Formula; Space group; Case; Functional; Remark; E_form [eV per atom]; experiment
orthorhombic Sn₅Cd₃O₈; Fmm2; -; MACE-MPA-0 (machine-learned potential); doubtful: it includes the strain energy of another functional's geometry; -1.21; -
NiAgCu4; R-3m; -; DFT-r2SCAN; doubtful: it includes the strain energy of another functional's geometry; 0.50; -
trigonal CdSn₂SeTe₂; P3m1; -; DFT-PBE; -; -0.33; -
pyrite-type GeO₂; -; -; DFT-PBE; -; -1.39; GeO2 (amorphous): formation enthalpy = -128.3 kcal/mol (298 K, glass)
orthorhombic YSc₂N₃; Immm; -; rVV10; doubtful: it includes the strain energy of another functional's geometry; -1.92; -
MgCoO2; R-3m; -; DFT-PBEsol; -; -1.72; -
tetragonal TiHfSr₂O₆; I4/m; -; SevenNet-l3i5+D3(BJ) (machine-learned potential); -; -3.35; -
hexagonal BN; P-6m2; started as P-6m2; SevenNet-0 (machine-learned potential); doubtful: it includes the strain energy of another functional's geometry; -1.33; BN (hexagonal, P63/mmc): formation enthalpy = -254.4 kJ/mol (298 K)
Ti8C5; R-3m; -; AM05; doubtful: it includes the strain energy of another functional's geometry; -0.82; -
rhombohedral Co₃Ir; R-3m; -; DFT-PBE; -; 0.08; -
hexagonal AlBP₂; P-6m2; -; PBE+D3(BJ); -; 0.54; -
Hf3Nb4C3N4; Cm; -; SevenNet-l3i5 (machine-learned potential); -; -1.10; -
hexagonal TiZr₆Te₂; P-62m; -; DFT-PBE; -; -0.42; -
monoclinic Al₂InSb₃; Cm; Cm order with 50% unlike pairs; revPBE; doubtful: it includes the strain energy of another functional's geometry; -0.16; -
CoGe; F-43m; -; DFT (LDA); -; 0.56; -
hexagonal PbScPBr₂; P-6m2; -; WC; doubtful: it includes the strain energy of another functional's geometry; -0.67; -
trigonal Mg₃P₂; P-3m1; -; PET-OMat-S (machine-learned potential); -; -0.65; Mg3P2 (Ia-3): formation enthalpy = -464.6 kJ/mol (298 K, relative to white phosphorus)
Sn3N4; I-43d; -; revPBE+D3(BJ); -; 0.16; -
tetragonal Cu₇Ag₂Pt₃; P-4m2; -; DFT-PBEsol; -; -0.05; -
orthorhombic AlB₅N₃P₃; Amm2; -; DFT (LDA); -; -0.25; -
WMoO6; P4cc; -; DFT-PBE; doubtful: it includes the strain energy of another functional's geometry; -2.03; -
tetragonal NaTlI₂; P4/mmm; -; DFT-PBE; -; -1.02; -
monoclinic Ga₅P₄As; Cm; -; PET-OMAD-S (machine-learned potential); -; -0.38; -
tetragonal TaScCa₂O₆; P4/mmm; -; rev-vdW-DF2; doubtful: it includes the strain energy of another functional's geometry; -3.29; -